a free-standing (010) film of 6 cation layers cut from polar orthorhombic (Pca21) ZrO2, polar axis c, with 1 HCl taken up on each face per 27 Å² cell
functional: r2SCAN on r2SCAN+rVV10 geometries
remark: not checked against measurements; sensitive to the arrangement of H
magnitude of the difference between its faces' vacuum levels: 0.00 eV

a free-standing (011) film of 8 cation layers cut from antipolar orthorhombic (Pbca) HfO2, indexed on a 10.0 × 5.2 × 5.0 Å cell, with 3 H2O taken up on each face per 72 Å² cell
functional: r2SCAN+rVV10
remark: not checked against measurements; sensitive to the arrangement of H
magnitude of the difference between its faces' vacuum levels: 0.01 eV
change in ionisation energy from the bare film (from the bulk band edge, mean of both faces): -0.12 eV

free-standing (112) slab of tetragonal (P42/nmc) Hf<sub>0.5</sub>Zr<sub>0.5</sub>O<sub>2</sub> with 8 cation layers, indexed using lattice parameters 3.6, 3.6 and 5.2 Å, Hf planes alternating with Zr planes, 1 O-to-NH exchange(s) per 37 Å² on each of the two surfaces
functional: HSE06 on r2SCAN+rVV10 geometries
remark: not checked against measurements; it may have no barrier to the lower form; sensitive to the arrangement of H; only metastable
magnitude of the difference between its faces' vacuum levels: 0.74 eV